First-principles data

Q: What does r2SCAN+rVV10 give for the ligand transfer F* + BCl3 → Cl* + BFCl2, which hands Cl to a top Al atom (originally bonded to 2 O and 2 F; already with 1 Cl in place of as many F) on fluorinated α-Al2O3(0001), with 10.2 F per nm² (1.37 nm² cell) (remark: the starting surface has a lower form)?
A: The length of the newly formed Cl-Al bond in the product is 2.23 angstrom.